hybrid DFT (HSE06) run on Cs1 K1 Na1 Sb1 in P-3m1, uniaxial strain ∥ [11-20]: -1.5% finished: volume = 42 Å³ per atom
r²SCAN+rVV10 run on H2 K1 Pt1 Rb1 in R3m finished: volume = 26 Å³ per atom